DFT results

Task: estimate the HISS result for a regular Si atom (as a self-trapping site) near the interface of SiO2 on Si(001) (model 2) (2.2 Å from interface 2 in a-SiO2, coordinated by 4 O) (remark: one site in one model; shallow levels aren't counted).
Answer: q for all E_F within the Si band gap 0.00 e